crystal & space group & case & theory & result \\
\hline
V$_{3}$WRu$_{2}$ & - & (010) slab, about 13 Å thick ({110} on the underlying cubic axes), with Fe for the outermost Ru & PBEsol & mean distance to the nearest neighbour 2.486 Å; height between the outermost atoms 10.49 Å; distance from a replaced site to the nearest atom of the rest of the film 2.268 Å \\
InGaSTe & R3m & sheet, 1 layer & r²SCAN+D3(BJ) & mean distance to the nearest neighbour 2.588 Å; height between the outermost atoms 5.004 Å; lattice constant a 3.986 Å \\
PtNi2CuAl4 & P4mm & (110) surface, 10.3 Å film & r2SCAN & mean distance to the nearest neighbour 2.485 Å; distance between the film's outermost nuclei 8.567 Å; shortest distance between two atoms 2.375 Å \\
Hf$_{3}$Se$_{4}$ & No. 12 & (110) surface plane, 13.7 Å film & r2SCAN & mean distance to the nearest neighbour 2.623 Å; distance between the film's outermost nuclei 13.18 Å; shortest distance between two atoms 2.536 Å \\
TaNiB & No. 63 & (001) surface plane, 4.6 Å film & r2SCAN & mean distance to the nearest neighbour 2.105 Å; distance between the film's outermost nuclei 2.977 Å; shortest distance between two atoms 1.759 Å \\
YCuAs$_{2}$ & No. 139 & (100) surface plane, 7.7 Å film & r2SCAN & mean distance to the nearest neighbour 2.585 Å; distance between the film's outermost nuclei 6.656 Å; shortest distance between two atoms 2.322 Å \\
Hf$_{2}$RuZn & No. 123 & (110) surface plane, 13.6 Å film & r2SCAN & mean distance to the nearest neighbour 2.756 Å; distance between the film's outermost nuclei 11.53 Å; shortest distance between two atoms 2.640 Å \\
ScIrGa$_{2}$ & No. 63 & (110) surface plane, 11.5 Å film & r2SCAN & mean distance to the nearest neighbour 2.539 Å; distance between the film's outermost nuclei 10.21 Å; shortest distance between two atoms 2.476 Å \\